Calculated properties

SG4 gives Ca$_2$MgZnBi$_4$ (I$\bar{4}$m2) (remark: doubtful) a density of electronic states g(E) within roughly 0.4 eV on either side of the Fermi level of 0.195 states/eV per atom. PBEsol+D3(BJ) predicts that a neutral Au-on-Bi antisite in AuBiAs (P213) (24-atom cell) has a density of electronic states g(E) within roughly 0.4 eV on either side of the Fermi level of 0.462 states/eV per atom. r2SCAN gives Ti$_6$SiC$_2$ (P$\bar{6}$) a density of electronic states g(E) within roughly 0.4 eV on either side of the Fermi level of 0.557 states/eV per atom and a ΔH$_{mix}$ relative to Ti$_2$Si (P$\bar{6}$2m) and Ti$_2$C (P$\bar{6}$2m) of -19.98 meV atom⁻¹. r2SCAN gives Sb-site Pb (Pb$_{Sb}$) (site 1 of 2) in Ca$_8$Sb$_5$Te (I$\bar{4}$) (1 in 10) (remark: doubtful: the average over energy may be far from the value at the Fermi level itself, and can even change the other way) a density of electronic states g(E) within roughly 0.4 eV on either side of the Fermi level of 0.334 states/eV per atom. r²SCAN+rVV10 predicts that Pt5Al3 (Pbam) has a density of electronic states g(E) within roughly 0.4 eV on either side of the Fermi level of 0.275 states/eV per atom. HSE06 gives a neutral Pt vacancy (V$_{Pt}$) (site 2 of 3) in Ba$_2$Pt$_5$Ga$_4$ (Fmmm) (33-atom cell) a density of electronic states g(E) within roughly 0.4 eV on either side of the Fermi level of 0.334 states/eV per atom. optB86b-vdW predicts that a neutral Ir vacancy (V$_{Ir}$) in La$_2$MnIr$_3$ (R$\bar{3}$m) (24-atom cell) has a density of electronic states g(E) within roughly 0.4 eV on either side of the Fermi level of 0.746 states/eV per atom, a degree of spin polarisation around E$_F$ of -11.39 %, a total spin moment m$_s$ of the cell of 11.68 μB and a maximum spin magnetic moment on a single atom of 2.990 μB. MVS predicts that a neutral Co vacancy (V$_{Co}$) in TiCoAl$_2$ (P4/mmm) (32-atom cell) has a density of electronic states g(E) within roughly 0.4 eV on either side of the Fermi level of 0.717 states/eV per atom. HSE06 predicts that Zn-site Ag (Ag$_{Zn}$) (9-fold site) in Pt$_2$Zn$_3$Sn$_2$ (P6$_3$/mmc) (1 in 18) has a density of electronic states g(E) within roughly 0.4 eV on either side of the Fermi level of 0.241 states/eV per atom. r2SCAN predicts that Nb-site Hf (Hf$_{Nb}$) (site 5 of 7) in Nb$_{13}$Pd$_3$ (Amm2) (1 in 26) has a density of electronic states g(E) within roughly 0.4 eV on either side of the Fermi level of 0.872 states/eV per atom. rev-vdW-DF2 gives Ag$_7$HgAl$_4$ (P1) (close pair) a density of electronic states g(E) within roughly 0.4 eV on either side of the Fermi level of 0.264 states/eV per atom. r2SCAN predicts that vanadium-site Re (Re$_{V}$) in VCo$_3$ (Pm$\bar{3}$m) (1 in 8) has a density of electronic states g(E) within roughly 0.4 eV on either side of the Fermi level of 0.801 states/eV per atom. mBEEF predicts that Zr-site Sc (Sc$_{Zr}$) (14-fold site) in Zr$_3$Sb$_4$ (I4/mmm) (1 in 15) has a density of electronic states g(E) within roughly 0.4 eV on either side of the Fermi level of 0.491 states/eV per atom. PBEsol predicts that Ca-site Sc (Sc$_{Ca}$) in Ca$_2$Pd$_6$As$_3$ (P31m) (1 in 6) has a density of electronic states g(E) within roughly 0.4 eV on either side of the Fermi level of 0.373 states/eV per atom. r²SCAN+rVV10 gives V$_8$Mo$_4$Cr (C2/m) a density of electronic states g(E) within roughly 0.4 eV on either side of the Fermi level of 1.023 states/eV per atom. r2SCAN gives boron carbide (B$_{13}$C$_2$) a density of electronic states g(E) within roughly 0.4 eV on either side of the Fermi level of 0.211 states/eV per atom. r2SCAN predicts that ZnCu$_2$Al$_2$Te$_6$ (P1) has a density of electronic states g(E) within roughly 0.4 eV on either side of the Fermi level of 0.443 states/eV per atom and a ΔH$_{mix}$ relative to Zn$_3$Al$_2$Te$_6$ (R3) and Cu$_3$Al$_2$Te$_6$ (R3) of 14.05 meV atom⁻¹. r2SCAN predicts that CV2 (P-3m1) has a density of electronic states g(E) within roughly 0.4 eV on either side of the Fermi level of 0.531 states/eV per atom. r2SCAN predicts that neutral interstitial Mo (Mo$_{i}$) in TaMoS$_2$Se$_2$ (P3m1) (36-atom cell) (remark: doubtful: the cells may differ in a second way, such as a distortion that only some of them made, so their differences needn't come from the stated change) has a density of electronic states g(E) within roughly 0.4 eV on either side of the Fermi level of 0.402 states/eV per atom. HSE06 predicts that a neutral Pd vacancy (Vac$_{Pd}$) (site 5 of 5) in VPd$_{14}$Ga (P4/mmm) (32-atom cell) has a density of electronic states g(E) within roughly 0.4 eV on either side of the Fermi level of 0.613 states/eV per atom. HSE06 predicts that Mg7Zn (P3m1) has a density of electronic states g(E) within roughly 0.4 eV on either side of the Fermi level of 0.300 states/eV per atom. HSE06 gives Nb4AgAu11 (Cm) (far pair) a density of electronic states g(E) within roughly 0.4 eV on either side of the Fermi level of 0.462 states/eV per atom. r2SCAN gives Al-site In (In$_{Al}$) (5-fold site) in Ca$_2$Au$_4$AgAl$_3$ (C222) (1 in 9) a density of electronic states g(E) within roughly 0.4 eV on either side of the Fermi level of 0.391 states/eV per atom. r2SCAN gives neutral antisite Mg on the Pd sublattice (Mg$_{Pd}$) (site 3 of 4) in Ca$_3$MgPd$_8$ (Cm) (36-atom cell) a density of electronic states g(E) within roughly 0.4 eV on either side of the Fermi level of 0.447 states/eV per atom. SG4 gives P-site S (S$_{P}$) in HfZrAsP (P$\bar{6}$m2) (1 in 8) a density of electronic states g(E) within roughly 0.4 eV on either side of the Fermi level of 0.280 states/eV per atom. N12 gives neutral antisite Ru on the Ni sublattice (Ru$_{Ni}$) (site 1 of 2) in Y$_4$RuNi$_3$ (P4/mmm) (32-atom cell) a density of electronic states g(E) within roughly 0.4 eV on either side of the Fermi level of 0.582 states/eV per atom. rev-vdW-DF2 predicts that a neutral Nb vacancy (site 1 of 5) in TaNb7AsP7 (P2) (32-atom cell) has a density of electronic states g(E) within roughly 0.4 eV on either side of the Fermi level of 0.435 states/eV per atom. AM05 predicts that neutral antisite Ir on the Ru sublattice (Ir$_{Ru}$) in TiRuIrSn (I$\bar{4}$m2) (32-atom cell) has a density of electronic states g(E) within roughly 0.4 eV on either side of the Fermi level of 0.407 states/eV per atom. PBEsol gives Cr$_6$CoRu (Pm$\bar{3}$) a density of electronic states g(E) within roughly 0.4 eV on either side of the Fermi level of 1.380 states/eV per atom and a ΔH$_{mix}$ relative to Cr$_3$Ru (Pm$\bar{3}$n) and Cr$_3$Co (Pm$\bar{3}$n) of 11.32 meV atom⁻¹. r2SCAN gives Sn2CdTe3 (Fmmm) a density of electronic states g(E) within roughly 0.4 eV on either side of the Fermi level of 0.190 states/eV per atom. M06-SX predicts that LaPd4In2 (I4/mmm) has a density of electronic states g(E) within roughly 0.4 eV on either side of the Fermi level of 0.304 states/eV per atom. PBEsol gives S-site P (P$_{S}$) (next to 2 Cr, 1 Ga and 1 Ti) in Ti$_2$Cr$_2$GaS$_8$ (Imm2) (1 in 16) a density of electronic states g(E) within roughly 0.4 eV on either side of the Fermi level of 0.313 states/eV per atom, a degree of spin polarisation around E$_F$ of -17.50 %, a total spin moment m$_s$ of the cell of 11.23 μB and a maximum spin magnetic moment on a single atom of 2.465 μB.